- CsCl-type CsI, (1 1 0)-oriented surface, 9.9 Å thin film: PBE electron affinity (EA) 1.63 eV; vs measured: CsI (Pm-3m): electron affinity = 0.1 eV
- GaSe (P6̄m2), two-dimensional (2D) nanosheet, N = 2 layers: HSE06@PBE electron affinity (EA) 3.64 eV; vs measured: GaSe (phase not stated): electron affinity = 3.35 eV
- wurtzite GaP, (112̄0)-oriented surface, 7.6 Å thin film: r²SCAN electron affinity (EA) 3.76 eV; vs measured: GaP (F-43m): electron affinity = 4 eV (300 K)
- Bi3SbTe6 (Pm), sheet, 2 layers: HSE06@PBE (remark: doubtful) electron affinity (EA) 4.24 eV
- Zr2IrAuSn2 (R3m), (11-20) surface, 9.0 Å film: HSE06 electron affinity (EA) 4.09 eV
- CsTlClI (P4mm), (1 1 0)-oriented surface, 3.4 Å thin film: r2SCAN+D3(BJ) electron affinity (EA) 1.83 eV
- Mg₂SnS₃ (P3̄m1), (101̄0)-oriented surface, 9.8 Å thin film: WC electron affinity (EA) 3.02 eV
- ordered Cd₀.₅Zn₀.₅S (P3m1), (112̄0)-oriented surface, 3.9 Å thin film: PBEsol electron affinity (EA) 3.58 eV
- SnHfO4 (Cmmm), (100) surface, 6.8 Å film: HSE06@PBE electron affinity (EA) 5.48 eV
- ordered WS₀.₅Se₁.₅ (Pmn2₁), two-dimensional (2D) nanosheet, N = 3 layers: PBE+D3(BJ) (remark: doubtful) electron affinity (EA) 4.33 eV
- MgHgZnS₃ (P3m1), (112̄0)-oriented surface, 4.0 Å thin film: PBEsol electron affinity (EA) 3.59 eV
- Al₃BiAsSb (P3m1), (112̄0)-oriented surface, 8.6 Å thin film: r2SCAN+rVV10 electron affinity (EA) 4.03 eV